{"compound": "BaV10O15", "space_group": "Cmce", "method": "r2SCAN+U", "ΔEf [eV per atom]": -2.56}
{"compound": "CaSe3", "space_group": "P-42_1m", "method": "r2SCAN", "ΔEf [eV per atom]": -1.00}